r²SCAN gives B bound to the Ta vacancy in tantalum disilicide [P6222] (B adjacent to 4 Si) a d_min(B-Si) of 1.98 angstrom, a B distance to the closest unrelaxed Si site (occupied sites only) of 1.65 angstrom and a shortest B–V_Ta distance of 2.7 angstrom.